With LDA on r²SCAN+rVV10 geometries, we obtain for a freestanding ZrO2 membrane with (001) faces and 6 cation layers, derived from the tetragonal P42/nmc polymorph (indexing cell 3.6 Å × 3.6 Å × 5.2 Å, H2O uptake of 3 per 26 Å² per side) (remark: not checked against measurements) an energy of the crystal that it was cut from relative to the bulk monoclinic (P21/c) phase of 54.7 meV per cation.
With PBEsol on r²SCAN+rVV10 geometries, we obtain for an unsupported 8-cation-layer (011) slab cleaved from ferroelectric o-Hf0.5Zr0.5O2 (Pca21) (polar axis c, Hf and Zr in alternate planes, with 1 × (O replaced by NH) on each face per 37 Å² cell, faces named by its polarization as cut) (remark: not checked against measurements) an energy of the crystal that it was cut from relative to the bulk monoclinic (P21/c) phase of 55.2 meV per cation.
Calculations on a freestanding HfO2 membrane with (110) faces and 6 cation layers, derived from the tetragonal P42/nmc polymorph (indexed using lattice constants 3.6 × 3.6 × 5.2 Å, double-sided O adsorption as peroxo species, +1 O per face per lateral cell of 26 Å²) with PBEsol on r²SCAN+rVV10 geometries (remark: not checked against measurements) yield an energy of the crystal that it was cut from relative to the bulk monoclinic (P21/c) phase of 134.8 meV per cation.